Calculated properties

compound & space group & case & functional & remark & result & observed \\
\hline
MoGa & Cmcm & - & DFT (PBEsol) & - & minimum optical phonon frequency ω$_{min}$ at the Γ point (imaginary modes negative) 57.23 1/cm & - \\
KLi$_{2}$F$_{3}$ & Immm, No. 71 & biaxial ε$_{∥}$ = +1.6%, (010) plane & DFT (PBEsol) & - & energy relative to the unstrained structure 1.422 meV/atom; average in-plane normal stress (+ tensile, − compressive) 1.196 GPa & - \\
Na$_{3}$ClBr$_{2}$ & P-3m1, No. 164 & - & MS2 & doubtful: it includes the strain energy of another functional's geometry & enthalpy of formation -1.8 eV/atom & - \\
LaCuIn & P63/mmc & - & DFT (r2SCAN) & doubtful: it relaxed to a cell whose proportions differ from the given one's by over 8% & enthalpy of formation -0.4 eV/atom & - \\
BiSbAlS$_{4}$I & Cm, No. 8 & - & DFT (LDA) & - & theoretical direct gap E$_{g}$,dir 1.276 eV & - \\
Pb$_{3}$Sn$_{2}$S$_{5}$ & Immm, No. 71 & - & r2SCAN+rVV10 & doubtful: the gap is so narrow that the bands may be crossed or inverted & theoretical bandgap energy 0.1 eV & - \\
InGaS$_{2}$Se & Cm, No. 8 & biaxial ε$_{∥}$ = +2.25%, (001) plane & MACE-MPA-0 (machine-learned potential) & - & minimum optical phonon frequency ω$_{min}$ at the Γ point (imaginary modes negative) 26.76 1/cm & - \\
wurtzite CdO & - & - & revPBE0 & - & theoretical bandgap energy 1.8 eV & CdO (phase not stated): optical gap 2.1 eV (table mostly from optical gaps) \\